According to HSE06, Li26AgBi9 (P31m, no. 157) has a computed band gap of 0.79 eV.
At the r2SCAN level, Ba6Si (Pbcm, no. 57) shows a computed band gap of 0.00 eV.
According to HSE06, Y3ZrO6 (R-3, no. 148) has a computed band gap of 0.45 eV.
At the r2SCAN+U level, LiCuZnCrO4 (P2/m, no. 10) shows a computed band gap of 1.16 eV.